r2SCAN+rVV10 gives Ba5Sr3Ca8Si8 (space group P4mm) a compression modulus of 34 GPa.
Experiment gives V2O5 (Pmmn) a bulk modulus of 50 GPa. r2SCAN+U predicts that vanadium pentoxide (space group P4/n, tetragonal) has a compression modulus of 31 GPa.
r2SCAN gives GaCo4Ti3 (space group R-3m, rhombohedral) a compression modulus of 174 GPa.
r2SCAN gives Ta3ZnAg3BaO12 (space group R-3, rhombohedral) a compression modulus of 180 GPa.
r2SCAN gives Yb6Nb34C39 (space group I4/m) a compression modulus of 272 GPa.
Measurements on Zr3N4 (I-43d) find a bulk modulus of 224 GPa (cubic). r2SCAN gives c-zirconium(IV) nitride a compression modulus of 195 GPa.
PBEsol predicts that AlTaGe (space group Cmcm, orthorhombic) has a compression modulus of 146 GPa.
r2SCAN gives Ni3CoO6 (space group Ia-3) a compression modulus of 224 GPa.